a-InGaZnO₄, O atom (bonded to 2 In, 1 Ga and 1 Zn; 3.60 Å from the defect) at interstitial H (charge -1; as a hydroxyl; nearest metals Zn at 2.2 Å, Ga at 2.2 Å, Ga at 2.6 Å, Zn at 2.8 Å and In at 3.1 Å)
functional: LAK on r²SCAN geometries
remark: such values missed their lab check; a learned potential made the glass; metals trap two of the electrons, and in HSE06 such forms are almost never as stable as charge +1; includes a lasting rearrangement of the glass
C_Q(¹⁷O): 2.98 MHz